DFT results

calcium difluoride (space group Fm-3m, #225), oxygen incorporated on the fluorine sublattice paired with a fluorine vacancy, most stable configuration on the diffusion path / PBEsol (remark: not checked against measurements) / relaxation volume in charge state 0 1.1 Å3
gas-phase negative-ion formation process BI + e⁻ → I⁻ + B / ωB97M-V//ωB97X-D3(BJ) (remark: not checked against measurements) / reaction threshold energy from thermochemistry at 0 K 0.43 eV
bare Cu(111), reaction Hf(NMe2)4 → Hf(NMe2)3* + NMe2* (Hf(NMe2)4 = tetrakis(dimethylamido)hafnium) at a full inhibitor layer of methanesulfonic acid (bound by MeSO3H → CH3SO3* + ½ H2; 5.4 per nm²), 1.48 nm² cell / r²SCAN+rVV10 (remark: the inhibitors move aside, over an unknown barrier; the reference layer relaxed to a lower form) / r‡(Hf–N) for the reacting atoms 3.01 Å / r‡(Hf–Cu) for the reacting atoms 5.67 Å / r‡(N–Cu) for the reacting atoms 4.49 Å
clean molybdenum (110) surface, reaction HfCl4 → HfCl3* + Cl* at a full inhibitor layer of bis(dimethylamino)dimethylsilane (bound by SiMe2(NMe2)2 → SiC6H17N2* + ½ H2; 2.0 per nm²), slab cell with a surface area of 1.54 nm² / rev-vdW-DF2//r²SCAN+rVV10 (remark: not checked against measurements; the inhibitors move aside, over an unknown barrier) / reaction energy to the adsorbed products, relative to the separated reactants -1.73 eV
Si-site B at the coincidence heterointerface of CoSi2(111) (Si termination) with TaN(0001) (WC prototype, Ta termination), solute coverage 1 atom per 0.86 nm², 7:12 coincidence cell, 10.9° rotation, TaN strained -2.2% and -2.2% / r2SCAN (remark: not checked against measurements; an idealized interface, with no sites tried inside the TaN; the conductor would break within itself first) / E_seg^surf for solute left on TaN after separation (reference: substitutional site in bulk CoSi2, negative if bound) -0.07 eV
amorphous phase of In-Ga-Zn-O with 2:2:1 cation stoichiometry, O atom (bonded to 2 In and 2 Zn; 2.46 Å from the defect) at interstitial H (charge -1; as H on metal; nearest metals Zn at 1.9 Å, In at 1.9 Å, In at 2.1 Å, In at 3.2 Å and In at 3.3 Å) / r2SCAN (remark: such values missed their lab check; a learned potential made the glass; usually not the lowest form at this charge) / ¹⁷O C_Q 1.15 MHz / η (EFG) 0.25
aqueous conversion of [MoF4(H2O)2] (octahedral, triplet) to [MoF4(H2O)3] (capped octahedral, triplet), water gained or lost referenced to the liquid / r²SCAN-D4/SMD//B3LYP-D4 with no outer waters (remark: not checked against measurements; a structure keeps a stray imaginary mode) / standard free energy change ΔG° at 25 °C 14.6 kJ/mol
amorphous phase of In-Ga-Zn-O with 1:4:1 cation stoichiometry, Ga atom (bonded to 4 O; 3.62 Å from the defect) at an O vacancy (charge +2; the missing O was bonded to 1 In and 2 Ga; nearest metals In at 2.2 Å, Ga at 2.7 Å, Ga at 2.8 Å, In at 3.3 Å and Ga at 3.5 Å) / HSE06 on r²SCAN geometries (remark: such values missed their lab check; a learned potential made the glass) / ⁷¹Ga quadrupole coupling constant (C_Q) 14.8 MHz
Ta(NH2)Cl3* decomposition to TaCl3* and NH2* over the N-terminated (10-11) facet of epsilon-TaN / optB88-vdW//rev-vdW-DF2 (remark: the same calculation in rev-vdW-DF2 missed its lab check) / forward barrier E_a,fwd, referenced to the adsorbed reactant 0.50 eV
Ag on W's site in free-standing monolayer 2H-WSe2 / HSE06 (remark: such sites, shapes and spins missed their lab check) / distance from Ag to the nearest Se atom, charge state q = -2 2.57 Å / Bader charge on Ag (q = -2) 0.34 e
gaseous AlCl3(AsH3), name: (arsine)trichloroaluminium / binary-encounter-Bethe (BEB) theory on Hartree-Fock orbitals with an ωB97M-V threshold (remark: not checked against measurements) / peak total electron-impact ionisation cross-section 16.4 Å² / electron ionization (EI) cross-section peak energy 66 eV
the reaction CH2CC* → CH2C* + C* on Ru(0001) / r²SCAN+rVV10//rev-vdW-DF2 (remark: not checked against measurements) / energy change of the surface reaction, each species adsorbed on its own -0.69 eV
the aqueous cleavage of the Si-N bond of Si(NHSiH3)(NH2)2-NHSiH3 (a cluster model of silicon nitride) by water, 3 further explicit waters, in pure water, associative path / ωB97M-V/SMD//B3LYP-D4 (remark: this method missed its lab check) / electronic energy of INT3 (adduct) relative to the separated reactants -37.6 kJ/mol / relative electronic energy of TS4 (Si–N bond breaking, separated reactants set to zero) -34.6 kJ/mol / electronic energy of the product complex relative to the isolated reactants -99.6 kJ/mol
Cu3Al (space group Pmmn, #59), 0.2 atomic percent excess aluminum, in the setting with a shorter than b / RPBE + transition-state theory with r²SCAN vibrations (remark: the same calculation in r2SCAN missed its lab check on diffusion in compounds; leaves out a mechanism that could be faster; a lower path may exist) / -d ln D/d(1/k_BT) at 300 °C, D being the net-transport (not tracer) diffusivity of Al along b 1.51 eV / log10 of the mass-transport (non-tracer) diffusion coefficient of Al along the b axis in cm²/s at 100 °C -23.8 / log10 of the mass-transport (non-tracer) diffusion coefficient of Al along the b axis in cm²/s at 300 °C -17.0 / log10 of the mass-transport (non-tracer) diffusion coefficient of Al along the b axis in cm²/s at 400 °C -14.9
rutile TiO2 with 2 Al for Ti and 1 O vacancy in 16 formula units, lowest arrangement found, stress-free, space group Fmm2, the ideal rutile cell's axes a ≤ b / PBEsol on r²SCAN+rVV10 geometries (remark: not checked against measurements) / mean Born dynamical charge of oxygen in the a direction -2.73 e / average O Born charge Z* parallel to b -2.73 e / mean O Born charge Z* parallel to the c axis -3.44 e
bixbyite diindium trioxide, oxygen divacancy, charge-state-specific ground-state geometry / DD-r²SCAN (remark: the pair may not be bound; not checked against measurements) / relaxation volume at charge +4, Fermi level at the top of the valence band 9.8 Å3 / V_rel (q = +4, E_F = CBM) 32.6 Å3 / (dE_f/dε_∥)_min over orientations, (001) biaxial strain, tension positive, q = +4, E_F = E_VBM -119 meV/% / upper bound over defect orientations of the formation energy change per unit tensile biaxial strain in the (001) plane, charge +4, Fermi level at VBM -107 meV/% / minimum ∂E_form/∂ε over orientations, uniaxial tension along [110] with lateral relaxation, charge state +4, Fermi level at E_v -84 meV/% / max. dE_f/dε over orientations (uniaxial stress ∥ [110], tensile ε > 0, q = +4, E_F = E_VBM) 2 meV/%
Te on S's site in free-standing monolayer 2H-MoS2 / dielectric-dependent range-separated hybrid r²SCAN / preferred charge state when the Fermi level lies at the middle of the band gap 0.00 e / single stable charge state 0.00 e
zirconium(III) nitride (space group Fm-3m, #225), neutral zirconium vacancy, chemical-potential range limited by precipitation of the pure elements or by vacancies forming spontaneously, without other compounds as competing phases / RPBE on r²SCAN geometries (remark: not checked against measurements) / energy of formation at Zr-rich chemical potentials 1.97 eV / energy of formation at N-rich chemical potentials 0.00 eV
hexagonal lanthanum sesquioxide (space group P-3m1, #164), carbon incorporated on the lanthanum sublattice, charge-state-specific ground-state geometry / DD-r²SCAN (remark: the same atoms are lower as another defect; not checked against measurements) / ε(1+/3−) − E_v 4.50 eV / d(E_T − E_V)/dp, +1/-3 level 31 meV/GPa / pressure coefficient of the (+1/-3) transition level relative to the conduction band, as depth below the CBM -28 meV/GPa
V_O + S near the interface of a-HfO2 on a-In2O3, depth in a-HfO2 = 2.0 Å, relative to interface 1 / r2SCAN (remark: one site in one model; a lower structure may be missing; not checked against measurements) / E_b(S) at E_F = E_V of a-In2O3 (vs. free S atom, E_b > 0 means bound) 5.03 eV / S binding energy with E_F at midgap of a-In2O3 (free-atom reference, positive = bound) 3.90 eV
amorphous Al2O3 on amorphous InGa3Zn2O8, W on Ga's site with added H (charge +4; 2.8 Å into the amorphous InGa3Zn2O8 from the interface; nearest its centre are H at 1.7 Å, W at 1.7 Å and O at 1.9 Å) in a stack / PBEsol on HSE06 geometries (remark: atoms' shifts narrowly missed their lab check; one small model of the interface; includes a wider rearrangement of the stack; a lower structure may be missing) / defect-induced O 1s core-level binding-energy shift without final-state effects, for an individual atom 1.9 Å from the defect centre 1.19 eV / defect-induced O 1s core-level binding-energy shift without final-state effects, for an individual atom 2.1 Å from the defect centre 0.89 eV / defect-induced ΔE_B(O 1s) (initial state, one atom 2.4 Å from the defect center, 3rd highest of 3 distinct values there) 0.50 eV / defect-induced O 1s core-level binding energy shift (initial-state approximation, single atom at 2.4 Å from the defect centre, 2nd highest in value of 3 groups there) 1.17 eV / defect-induced O 1s core-level binding energy shift (initial-state approximation, single atom at 2.4 Å from the defect centre, highest-valued of 3 groups there) 1.47 eV / defect-induced O 1s core-level binding-energy shift without final-state effects, for an individual atom 2.5 Å from the defect centre 0.50 eV
clean Si0.25Ge0.75(001)-2×1, band of the antisymmetric Si-H stretch of SiH3 bonded to Si (one mode per cell) at the reacting site after the step Si2H6(g) → Si2H5* + H* (at the two atoms of one dimer (bare Si and bare Si)), A_cell = 2.5 nm² / rev-vdW-DF2 (remark: the product may have lower forms) / harmonic normal-mode frequency 2147 cm-1
graphite(0001), one impact of a neutral 14 eV Ar atom, incident at 45° from the normal, on a line that passes 1.47 Å from C at the top and 0.92 Å from C at the top, slab at 0 K, depths below the host's highest atom, negative above it / r²SCAN molecular dynamics (remark: one trajectory, not a mean) / substrate kinetic energy E_k at 1.3 fs 0.00 eV / substrate kinetic energy E_k at 9.2 fs 0.00 eV / substrate kinetic energy E_k at 17.2 fs 0.01 eV / substrate kinetic energy E_k at 25.4 fs 0.16 eV / substrate kinetic energy E_k at 34.8 fs 1.53 eV / substrate kinetic energy E_k at 46.1 fs 3.34 eV
substitutional Al atom in the top layer of Rh(111) / rev-vdW-DF2 (remark: this method missed its lab check on pure metals) / substitution energy E_sub (Al on the Rh site, elemental solid reference states) -2.09 eV / impurity segregation energy, E(this site) − E(same site type 4.3 Å deep) -0.43 eV